Calculated properties

C* on Ru(101̄5) by optB88-vdW//rev-vdW-DF2 (remark: the same calculation in rev-vdW-DF2 missed its lab check) → formation energy (against CH4(g) and H2(g)) 1.15 eV